DFT results

Task: estimate the transition-state theory on ωB97M-V//r²SCAN+rVV10 result for methoxo(methyl)bis(methylcyclopentadienyl)hafnium adsorbed on amorphous SiO2 with 4.1 F per nm² (1.45 nm² cell) (remark: not checked against measurements; one patch of a glass that a learned potential made; the adsorbed molecule has a nearly broken bond; the slab has a lower form).
Answer: common logarithm of k_des in s⁻¹ for the molecularly adsorbed species leaving intact at 150 °C 10.6 and common logarithm of k_des in s⁻¹ for the molecularly adsorbed species leaving intact at 250 °C 12.7

Task: estimate the transition-state theory on rev-vdW-DF2//r²SCAN+rVV10 result for the reaction [C5H14NSi]* + HfCp2Me2 → Me* + [C5H14NSi]Hf(C5H5)2Me* (HfCp2Me2 = bis(cyclopentadienyl)dimethylhafnium) at a full inhibitor layer of (dimethylamino)trimethylsilane (bound by SiMe3(NMe2) → SiC5H14N* + ½ H2; 1.9 per nm²) on Ru(0001) (clean surface) (A = 1.57 nm², P = 10 Pa) (remark: not checked against measurements; from a constrained structure, not a true saddle; with estimated vibrations).
Answer: log10 of the forward rate constant from the adsorbed state (s⁻¹) at 250 °C 0.7

Q: What does transition-state theory on optB88-vdW//r²SCAN+rVV10 give for the reaction Hf(OtBu)4 → Hf(OtBu)3* + OtBu* (Hf(OtBu)4 = tetrakis(tert-butoxo)hafnium) on clean a-HfO2 surface (A = 1.19 nm², P = 10 Pa) (remark: r2SCAN+rVV10 missed its lab check on sticking probabilities; crowded by its periodic images; one patch of a glass that a learned potential made)?
A: The Arrhenius Ea of the reaction from the adsorbed state at 250 °C is 0.44 eV, the log10 of the forward rate constant from the adsorbed state (s⁻¹) at 250 °C is 8.3, the base-10 logarithm of the reverse rate coefficient in s⁻¹ at 250 °C is 7.1 and the log10(r_fwd / s⁻¹) per site at 250 °C, reverse reaction neglected is 4.0.

Task: estimate the optB88-vdW//r²SCAN+rVV10 result for the reaction Hf(MeCp)2Me2 → Hf(MeCp)Me2* + MeCp* (Hf(MeCp)2Me2 = dimethylbis(methylcyclopentadienyl)hafnium) at a full inhibitor layer of acetic acid (bound by AcOH → C2H3O2* + ½ H2; 7.4 per nm²) on W(110) (clean surface) (simulation cell cross-section 1.48 nm²) (remark: not checked against measurements; a surface atom is drawn up, over an unknown barrier; from a constrained structure, not a true saddle; the inhibitors move aside, over an unknown barrier).
Answer: transition-state energy relative to the separated reactants 8.87 eV

Task: estimate the transition-state theory on r²SCAN+rVV10 result for the reaction Ru(tmm)(CO)3 → Ru(tmm)(CO)2* + CO* (Ru(tmm)(CO)3 = tricarbonyl(trimethylenemethane)ruthenium) at a full inhibitor layer of butylamine (bound by BuNH2 → C4H10N* + ½ H2; 6.1 per nm²) on Cu(111) (clean surface) (A = 1.48 nm², P = 10 Pa) (remark: not checked against measurements; a surface atom is drawn up, over an unknown barrier; from a constrained structure, not a true saddle; the final products' energy is unknown; with estimated vibrations).
Answer: log10 of the net turnover frequency in s⁻¹ at 150 °C, neglecting competing reactions -55.7, log10 of the net turnover frequency in s⁻¹ at 250 °C, neglecting competing reactions -45.3 and log10 of the net turnover frequency in s⁻¹ at 350 °C, neglecting competing reactions -38.2

Task: estimate the RPBE//r²SCAN+rVV10 result for the reaction Cu(dmap)2 → C10H23CuN2O2* + H* (by C-H scission, with the H going to the surface's N; Cu(dmap)2 = bis(1-dimethylamino-2-propoxo)copper) on clean TiN(100) surface (simulation cell cross-section 1.78 nm²) (remark: r2SCAN+rVV10 missed its lab check on barriers).
Answer: transition-state energy relative to the separated reactants 0.41 eV